Computed values

Q: What does PBEsol on r2SCAN+rVV10 geometries give for a freestanding HfO$_2$ membrane with ($\bar{1}$11) faces and 6 cation layers, derived from the monoclinic P21/c polymorph (2 substitutional Y (Hf site, second cation layer) and 1 V_O per 44 Å² supercell, clean slab) (remark: the same calculation in r2SCAN+rVV10 missed its lab check; includes a move of the O vacancy to the surface)?
A: The yttrium segregation energy with respect to the slab center (negative values favor segregation) is -0.505 eV per Y.

Q: What does r2SCAN on r2SCAN+rVV10 geometries give for a free-standing (100) film of 6 cation layers cut from polar orthorhombic (Pca21) ZrO2 (polar axis c, 1×2 cell, bare, doped with 1 Y for Zr and 1 interstitial H per 51 Å² cell, dopants in the outermost cation layer) (remark: the same calculation in r2SCAN+rVV10 missed its lab check; the doped film is only metastable; the doped film is only metastable with the dopants in the middle)?
A: The yttrium segregation energy with respect to the slab center (negative values favor segregation) is -1.520 eV per Y.